Sr$_{2}$GeF$_{8}$ (C2/m, #12) / WC (remark: doubtful: it includes the strain energy of another functional's geometry) / heat of formation: -3.47 eV per atom
Pd$_{2}$SnSb (Amm2, #38) / PET-OMat-S (machine-learned potential) / heat of formation: -0.41 eV per atom
NiPtPdCu (F$\bar{4}$3m, #216) / hybrid DFT (HSE06) / heat of formation: -0.17 eV per atom
Hf$_{5}$TaSiC$_{3}$ (P3m1, #156) / r2SCAN-L (remark: doubtful: it includes the strain energy of another functional's geometry) / heat of formation: -0.55 eV per atom
HfVAg (P4/nmm) / DFT (LDA) (remark: doubtful: it includes the strain energy of another functional's geometry) / heat of formation: -0.01 eV per atom
Ba$_{2}$Cu$_{2}$STeF$_{2}$ (P4mm, #99) / PET-MAD-S 1.6 (machine-learned potential) / heat of formation: -2.23 eV per atom
Ca$_{3}$BiO$_{6}$ (R$\bar{3}$, #148) / SevenNet-l3i5 (machine-learned potential) / heat of formation: -2.06 eV per atom
MnFeCoNi$_{5}$ (Amm2, #38) / hybrid DFT (HSE06) / heat of formation: -0.24 eV per atom
Li2GeF6 (R3) / hybrid DFT (HSE06) / heat of formation: -2.84 eV per atom
NaO$_{4}$Cl (P4$_{2}$/nmc, #137) / MACE-MPA-0 (machine-learned potential) / heat of formation: -0.70 eV per atom; vs measured: NaO4Cl (Cmcm): formation enthalpy = -383.3 kJ/mol (298 K)
MgBi$_{2}$O$_{4}$ (C2/m, #12) / PBEsol+D3(BJ) (remark: doubtful: it includes the strain energy of another functional's geometry) / heat of formation: -1.65 eV per atom
Co$_{2}$B (I4/mcm, #140) / hybrid DFT (HSE06) / heat of formation: -0.11 eV per atom
C$_{26}$H$_{16}$Te$_{2}$ (P2/c, #13) / vdW-DF-cx (remark: doubtful: it includes the strain energy of another functional's geometry) / heat of formation: 0.23 eV per atom
HfPtSe4 (C2/m) / RPA@r2SCAN / heat of formation: -0.87 eV per atom
Sn$_{3}$GeSi$_{2}$ (C222$_{1}$, #20) / PET-OMat-S (machine-learned potential) / heat of formation: 0.11 eV per atom
Sc6GaSi (P-6m2) / PET-OMAD-S (machine-learned potential) / heat of formation: -0.40 eV per atom
Zr3NbMn4 (Pmmm) / MACE-MPA-0 (machine-learned potential) / heat of formation: -0.09 eV per atom
Y2ScBiS6 (C2/m) / SevenNet-0 (machine-learned potential) / heat of formation: -1.58 eV per atom
Ti2Cu3Ni (Cmmm) / DFT (PBEsol) / heat of formation: -0.04 eV per atom
Lu$_{2}$CN$_{2}$O$_{2}$ (P6$_{3}$/mmc, #194) / MACE-MPA-0 (machine-learned potential) / heat of formation: -2.40 eV per atom
Ag2In3Sn (C2/m) / optB88-vdW / heat of formation: 0.08 eV per atom
CsCN (Pmmn, #59) / DFT (LDA) / heat of formation: -0.20 eV per atom; vs measured: CsCN (Pm-3m): formation enthalpy = -27 kcal/mol (298 K)
ScAgZn$_{4}$ (P6$_{3}$mc, #186) / DFT (LDA) (remark: doubtful: it includes the strain energy of another functional's geometry) / heat of formation: -0.21 eV per atom
PdCo$_{2}$PtSn$_{2}$ (P3m1, #156) / r2SCAN+rVV10 / heat of formation: -0.09 eV per atom